Simulation summary

hexagonal SrMg2Ag3 [No. 191] | HSE06 | computed energy gap: 0.00 eV
cubic CaPd7 [No. 225] | HSE06 | computed energy gap: 0.00 eV